DFT results

formula	symmetry	system	theory	remark	result
BaNiO2	Cmcm	interstitial Cl	r²SCAN	may include the filling of a band	binding energy of an extra chlorine atom to the host lattice 0.28 eV
BaZnBiAs	I4/mmm	interstitial Cl	r2SCAN+rVV10	-	binding energy of an extra chlorine atom to the host lattice 0.79 eV; relaxation volume of one Cl interstitial 54.7 Å3; Cl-induced change in net cell magnetic moment (one atom added) 0.00 μ_B